Within r²SCAN+D3(BJ), InGa<sub>2</sub>Al<sub>3</sub>N<sub>6</sub> (No. 157) is found to have a Debye temperature (elastic) of 678.7 K.
Within MACE-MPA-0 (machine-learned potential), In<sub>5</sub>GaAs<sub>6</sub> (No. 8) is found to have a Debye temperature (elastic) of 220.5 K.
Within PET-OMat-S (machine-learned potential), magnesium germanium nitride (MgGeN<sub>2</sub>) (No. 166) is found to have a Debye temperature (elastic) of 788.6 K.
Within PET-OMAD-S (machine-learned potential), Ga<sub>5</sub>AlN<sub>6</sub> (No. 8) is found to have a Debye temperature (elastic) of 631.6 K.
Within PBE, Pb<sub>3</sub>SnTi<sub>2</sub>O<sub>9</sub> (No. 99) is found to have a Debye temperature (elastic) of 282.7 K.
WNbC2 (P4/mmm) (on the lattice of TaNbC2) was studied in PBEsol, where its Debye temperature (elastic) equals 598.1 K.
scheelite-type yttrium orthoarsenate was studied in PBEsol, where its Debye temperature (elastic) equals 538.5 K.
Within GFN1-xTB (tight binding), Ga<sub>2</sub>Al<sub>2</sub>SbAs<sub>3</sub> (No. 8) is found to have a Debye temperature (elastic) of 263.2 K.
Within PBEsol, GeSi<sub>7</sub> (No. 115) is found to have a Debye temperature (elastic) of 565.6 K.
Within r²SCAN+D3(BJ), GaAlP<sub>2</sub> (No. 115) is found to have a Debye temperature (elastic) of 493.8 K.
In the lab, Ni (Fm-3m) shows a Debye temperature of 375 K (fcc, mean value). fcc nickel was studied in PBEsol, where its Debye temperature (elastic) equals 513.7 K.
Within PET-OMat-S (machine-learned potential), Sn<sub>2</sub>Si<sub>4</sub>C<sub>3</sub>Ge<sub>3</sub> (No. 8) is found to have a Debye temperature (elastic) of 419.1 K.